Simulation summary

DFT (PBEsol) predicts that a (001) film of TaPt2 (about 10 Å thick, with Ag for the outermost Pt) has a work function of 4.97 eV.
DFT-LDA gives the (1 0 0) surface plane of LiCaBi in Pnma (11.5 Å film) a theoretical energy band gap of 0.42 eV.
r2SCAN+D3(BJ)-ATM gives YSc6InSiN7 in P1 (far pair) (remark: doubtful: it includes the strain energy of another functional's geometry) a binding energy E_b of the defect pair (negative for attraction) of -2.013 eV.
vdW-DF-cx gives a Hf_Zr center (15-fold site) in Zr3IrN in Cmcm (1 in 18) (remark: doubtful: it includes the strain energy of another functional's geometry) a substitution energy of -0.06 eV.
HSE06 hybrid DFT gives a neutral V_Mg center in MgCo6GaC2 in Fm-3m (40-atom cell) a DOS within ~0.4 eV of E_F of 0.234 states/eV per atom, a spin polarization ratio near the Fermi energy of 12.95 %, a net spin magnetic moment per cell of 34.03 μ_B and a maximum atom-resolved spin moment of 1.628 μ_B.
DFT-LDA gives a neutral Zn vacancy (next to 2 S and 2 Te) in Zn3S2Te in Imm2 (30-atom cell, from the pure elements) (remark: doubtful: it includes the strain energy of another functional's geometry) an E_f of 2.66 eV.
r2SCAN meta-GGA gives the (11-20) surface plane of CsNa5Bi2 in P3m1 (10.9 Å film) an electron affinity (EA) of 2.81 eV.
BEEF-vdW predicts that the (1 1 0) surface plane of AgCuIn2Bi2 in F222 (7.2 Å film) (remark: doubtful: it includes the strain energy of another functional's geometry) has a surface energy γ of 0.38 J/m2.
r2SCAN meta-GGA predicts that Ga8Sn in I4/mmm has a DOS within ~0.2 eV of E_F of 0.367 states/eV per atom.
MS1 gives the (1 1 0) surface plane of RbTlS in C2/m (16.8 Å film) an electron affinity (EA) of 2.14 eV.
r2SCAN meta-GGA predicts that the (1 0 0) surface plane of LaNi2SbN in Cmcm (3.8 Å film) has a theoretical energy band gap of 0.00 eV.
DFT (PBEsol) predicts that the (11-20) surface plane of BaAuGa2 in R-3m (8.8 Å film) has a work function of 3.13 eV.
DFT (PBEsol) predicts that a N_O center (site 4 of 5) in MgZn4O5 in R3m (6.67% N) (remark: doubtful: the moment doesn't fit the electron count, so bands are partly filled on this k-mesh) has a net spin magnetic moment per cell of 0.750 μ_B and a maximum atom-resolved spin moment of 0.243 μ_B.
HSE03 gives the (0 0 1) surface plane of NiGaO3 in R-3 (8.8 Å film) (remark: doubtful: it includes the strain energy of another functional's geometry) a surface energy γ of 0.63 J/m2.
HSE06 hybrid DFT gives the (0 0 1) surface plane of MgAu8Ga2 in C2/m (12.4 Å film) a work function of 4.58 eV.
HSE12s predicts that the (1 0 0) surface plane of Sr2MnO3F in P4/nmm (5.7 Å film) (remark: not the ground state) has a maximum atom-resolved spin moment of 3.506 μ_B.